| Compound | Symmetry | Case | Functional | Result |
|---|---|---|---|---|
| L12 MgAg3 | Pm-3m, #221 | (1 1 1)-oriented surface, 7.1 Å thin film | r2SCAN | density of states N(E) averaged over approximately EF ± 0.2 eV 0.448 states/eV per atom |
| MoTe2 | - | 2D sheet | WC | E_vac − E_CBM 3.96 eV |
| spinel CdAl2O4 | - | - | r2SCAN | volume per atom 10.5 Å^3/atom |
| trigonal MgZnO2 | P3m1, #156 | Ga replacing Zn, substitution level 1/9 | PBEsol | substitutional energy -0.04 eV |